CaSe [R-3m] by DFT (r2SCAN) → net magnetic moment 0.00 μB/atom
orthorhombic K₂ZrO₂(O₂) [Pbcn] by DFT (r2SCAN) → net magnetic moment 0.00 μB/atom
triclinic Sr₄MgV₃O₁₃ [P1̄] by r2SCAN+U → net magnetic moment 0.00 μB/atom
rhombohedral Y₇ScO₁₂ [R3̄] by hybrid DFT (HSE06) → net magnetic moment 0.00 μB/atom